- Ba₂SnOS₃ [No. 71]: HSE06 hybrid DFT mean electron effective mass 0.34 electron masses
- BaYSe2F [P4/mmm]: AM05 mean electron effective mass 0.31 electron masses
- BaSrAgAuO4 [P-1]: DFT (PBEsol) mean electron effective mass 0.39 electron masses
- Sr₂SF₂ [No. 164]: TASK mean electron effective mass 0.73 electron masses
- Pb2Mg2SeSTe2 [Pm]: DFT (PBEsol) (remark: doubtful) mean electron effective mass 0.26 electron masses
- CsScSeTe [No. 160]: DFT-LDA mean electron effective mass 0.55 electron masses
- Cd₂MgS₂Te [No. 44]: mBEEF mean electron effective mass 0.20 electron masses
- MgZn₃Ge₂O₈ [No. 166]: HSE06 hybrid DFT mean electron effective mass 0.28 electron masses
- Cd₄Hg₂S₃Te₃ [No. 8]: HISS mean electron effective mass 0.12 electron masses
- MnNiPdO₆ [No. 149]: r2SCAN+rVV10 mean electron effective mass 0.98 electron masses
- YGaN₂ [No. 122]: DFT (PBEsol) (remark: doubtful) mean electron effective mass 0.59 electron masses
- Li₃TaSe₂Te₂ [No. 35]: HISS (remark: doubtful) mean electron effective mass 1.30 electron masses
- Zn₃HgSSeTe₂ [No. 8]: r2SCAN meta-GGA mean electron effective mass 0.10 electron masses
- Cs₂Al₂Sb₂S [No. 12]: r2SCAN meta-GGA mean electron effective mass 0.29 electron masses
- LaNaOS [No. 129]: HSE06 hybrid DFT mean electron effective mass 0.46 electron masses
- Na₂HgGeTeSSe₂ [No. 1]: DFT (PBEsol) (remark: doubtful: the gap is so narrow that the bands may be inverted) mean electron effective mass 0.12 electron masses
- Pb₃S₂Se [No. 164]: DFT-LDA (remark: doubtful: the gap is so narrow that the bands may be inverted) mean electron effective mass 0.10 electron masses
- Ag₂CuNbTe₄ [No. 111]: DFT (PBEsol) mean electron effective mass 0.96 electron masses
- InPO₄ [No. 141]: TASK mean electron effective mass 0.40 electron masses
- AlNbO₄ [No. 119], initial symmetry I4̄m2: HSE06 hybrid DFT (remark: doubtful) mean electron effective mass 0.56 electron masses
- Ga₂AlB₂Sb₅ [No. 8]: MS-PBEl (remark: doubtful: the gap is so narrow that the bands may be inverted) mean electron effective mass 0.30 electron masses
- Ba₂AuP [No. 166]: HSE06 hybrid DFT mean electron effective mass 0.34 electron masses
- CaZn₅O₆ [No. 157]: DFT-LDA mean electron effective mass 0.22 electron masses
- LaInS2 [R-3m]: HSE06 hybrid DFT mean electron effective mass 0.32 electron masses
- Cs₂PdH₆ [No. 225]: MS1 mean electron effective mass 0.98 electron masses
- NaIn₃P₂Te₂ [No. 115]: r2SCAN meta-GGA mean electron effective mass 0.12 electron masses
- CsLuTe₂ [No. 166]: WC mean electron effective mass 0.42 electron masses
- RbCs₂K₂F₅ [No. 12]: r2SCAN meta-GGA mean electron effective mass 0.47 electron masses
- ZrTiN₂O [No. 12]: r2SCAN meta-GGA (remark: doubtful) mean electron effective mass 0.94 electron masses
- Sc₂Hf₂O₇ [No. 227]: r2SCAN meta-GGA mean electron effective mass 0.69 electron masses
- Mg₂Zn₃SSe₄ [No. 160]: vdW-DF2 mean electron effective mass 0.13 electron masses
- LaPdP [F-43m]: DFT (PBEsol) mean electron effective mass 0.42 electron masses